Q: What does B3LYP give for monoclinic RuSr2NaO6 (P2_1/c, #14)?
A: The calculated gap between filled and empty levels is 1.421 eV and the largest spin moment on one atom is 0.557 μB.

Task: estimate the HSE06 result for a neutral Sb vacancy (site 2 of 6) in InGa7Sb8 (Pmm2) (32-atom cell).
Answer: calculated gap between filled and empty levels 0.000 eV

Task: estimate the DD-RSH-CAM result for P(O) in cubic AlVO4 (aluminium vanadate) (F-43m, #216) (1-in-16 replacement).
Answer: calculated gap between filled and empty levels 4.728 eV, net spin moment of the cell 1 μB and largest spin moment on one atom 0.596 μB

Q: What does HSE06 give for HgZn2O3 (Fdd2)?
A: The calculated gap between filled and empty levels is 0.927 eV.